First-principles data

Compound & Case & Method & Remark & E_vac − E_CBM [eV] \\
\hline
MoWSeTe3 & 2D form & DFT (LDA) & doubtful & 4.08 \\
tungsten disulfide & 2D form & DFT-PBE & - & 3.69 \\